First-principles data

HfCp(NMe2)3 adsorbed on a free sheet of graphene, molecular adsorbate, areal density 0.77 nm⁻²; r²SCAN+rVV10; minimum nonbonded H(ads)···C(surf) distance 2.65 Å; largest adsorption-induced change in Hf-C bond length -0.050 Å; largest adsorption-induced change in Hf-N bond length 0.024 Å